Simulation summary

formula & symmetry & case & theory & volume [Å³ per atom] \\
\hline
ScB$_{3}$N$_{4}$ & Amm2, no. 38 & Ima2-ordered & LDA & 7.8 \\
Ge$_{3}$Sc$_{2}$Se$_{2}$Te$_{4}$ & R3m, no. 160 & - & rev-vdW-DF2 & 26.7 \\